| formula | space group | case | method | remark | result |
|---|---|---|---|---|---|
| AgIn3P2Te2 | P-4m2 | Al_i defect | r²SCAN+rVV10 | with one In atom pushed out of its site, may include the filling of a band, with the framework broken | binding energy of one added Al atom -1.44 eV |
| Nb3B2 | P4/mbm | interstitial Al | DFT-r2SCAN | with one B atom pushed out of its site, with the framework broken | binding energy of one added Al atom -4.34 eV |
| Sc3GeN2 | P63/mmc | interstitial Al | DFT-r2SCAN | with the framework broken | binding energy of one added Al atom -1.56 eV |
| TiGeSi | C2/c | interstitial Al | DFT-r2SCAN | with one Si atom pushed out of its site, with the framework broken | binding energy of one added Al atom -2.65 eV |
| Ga2SiTe | I-42d | Al_i defect | r²SCAN+rVV10 | with one Ga atom pushed out of its site, may include the filling of a band, with the framework broken | binding energy of one added Al atom -2.35 eV |
| Hf2BBi | P63/mmc | Al_i defect | DFT-r2SCAN | sensitive to the k-mesh | binding energy of one added Al atom -3.00 eV; voltage for one added Al atom -1.00 V |
| ZnIn2GeN4 | I-42m | Al_i defect | DFT-r2SCAN | with one Ge atom pushed out of its site, may include the filling of a band, with the framework broken | binding energy of one added Al atom -1.96 eV |
| YZr5N4 | C2/m | Al_i defect | DFT-r2SCAN | - | binding energy of one added Al atom -2.28 eV; voltage for one added Al atom -0.76 V; volume that one added Al atom takes up 18.0 Å³; change of the cell's net moment with one Al atom added 0.00 μB |
| Ni3B | Pnma | interstitial Al | DFT-r2SCAN | with one B atom pushed out of its site, with the framework broken | binding energy of one added Al atom -1.20 eV |
| Ni7Pt3 | Pmm2 | Al_i defect | DFT-r2SCAN | with one Pt atom pushed out of its site, with the framework broken | binding energy of one added Al atom -0.96 eV |
| Ti2GeSi3 | Pmmn | interstitial Al | DFT-r2SCAN | - | binding energy of one added Al atom -3.92 eV; voltage for one added Al atom -1.31 V; volume that one added Al atom takes up 24.9 Å³; change of the cell's net moment with one Al atom added 0.00 μB |
| ditungsten trinitride | Cm | Al_i defect | DFT-r2SCAN | - | binding energy of one added Al atom 1.15 eV; voltage for one added Al atom 0.38 V; volume that one added Al atom takes up 5.5 Å³; change of the cell's net moment with one Al atom added 2.59 μB |
| Ni5Ge2 | P63cm | Al_i defect | DFT-PBEsol | - | binding energy of one added Al atom 0.65 eV; voltage for one added Al atom 0.22 V; volume that one added Al atom takes up 11.8 Å³; change of the cell's net moment with one Al atom added 0.00 μB |
| ordered InAs0.5P0.5 | P-4m2 | Al_i defect | r²SCAN+rVV10 | with one In atom pushed out of its site, sensitive to the k-mesh, may include the filling of a band, with the framework broken | binding energy of one added Al atom -2.80 eV |
| CoAl4 | Cmmm | interstitial Al | DFT-r2SCAN | - | binding energy of one added Al atom -0.52 eV; voltage for one added Al atom -0.17 V; volume that one added Al atom takes up 7.1 Å³; change of the cell's net moment with one Al atom added 0.00 μB |
| Ti5Si2Sb | I4/mcm | Al_i defect | DFT-r2SCAN | - | binding energy of one added Al atom -2.43 eV; voltage for one added Al atom -0.81 V; volume that one added Al atom takes up 17.9 Å³; change of the cell's net moment with one Al atom added 0.17 μB |
| wurtzite cadmium(II) telluride | - | Al_i defect | r²SCAN+rVV10 | may include the filling of a band | binding energy of one added Al atom -2.68 eV; voltage for one added Al atom -0.89 V |
| Mg2Ag5Sn | Pbam | Al_i defect | DFT-r2SCAN | with the framework broken | binding energy of one added Al atom -1.42 eV |
| CaF2-type cobalt disilicide | - | Al_i defect | DFT-r2SCAN | - | binding energy of one added Al atom -1.03 eV; voltage for one added Al atom -0.34 V; volume that one added Al atom takes up 10.3 Å³; change of the cell's net moment with one Al atom added 0.00 μB |
| MoNiP2 | P63/mmc | Al_i defect | DFT-r2SCAN | with one Ni atom pushed out of its site, with the framework broken | binding energy of one added Al atom -2.01 eV |
| Cd5ZnO6 | C2/m | Al_i defect | DFT-r2SCAN | may include the filling of a band | binding energy of one added Al atom 0.78 eV; voltage for one added Al atom 0.26 V |
| SrNb4O6 | P4/mmm | Al_i defect | DFT-PBEsol | with one Nb atom pushed out of its site | binding energy of one added Al atom -1.92 eV; voltage for one added Al atom -0.64 V; volume that one added Al atom takes up 2.9 Å³ |
| Pd5Si | C2/m | Al_i defect | DFT-r2SCAN | for that concentration alone, with the framework broken | binding energy of one added Al atom 1.14 eV |
| Ti2Ge3Si | C2221 | interstitial Al | DFT-r2SCAN | with the framework broken | binding energy of one added Al atom -3.00 eV |